Calculated properties

Compound & Space group & System & Functional & Remark & Energy relative to the Fm$\bar{3}$m phase [meV per atom] \\
\hline
iridium germanide (IrGe$_2$) & I4/mcm & - & rVV10 & doubtful: it includes the strain energy of another functional's geometry & 77.89 \\
intermetallic IrSn$_2$ & I4/mcm & - & PET-OMat-S (machine-learned potential) & - & 73.42 \\
barium gold phosphide (Ba$_2$AuP) & R3m & - & LC-ωPBE & doubtful: it includes the strain energy of another functional's geometry & 9.41 \\
Mg2AuAg & P4/mmm & - & HSE06 & doubtful: it includes the strain energy of another functional's geometry & 15.83 \\
magnesium germanide (Mg$_2$Ge) & P$\bar{6}$2m & - & revTPSS & doubtful: it includes the strain energy of another functional's geometry & 26.59 \\
strontium gold phosphide (Sr$_2$AuP) & R$\bar{3}$m & - & rMS-RPBEl & - & -13.62 \\
vacancy-ordered double perovskite Cs2HfBr6 & Fm-3m & started as I4/m & r²SCAN & - & -0.01 \\
intermetallic Y$_2$ZnAl & Imm2 & - & LDA & doubtful: it includes the strain energy of another functional's geometry & 65.98 \\
barium gold arsenide (Ba$_2$AuAs) & R$\bar{3}$m & - & PBEsol+SOC & doubtful: it includes the strain energy of another functional's geometry & 97.11 \\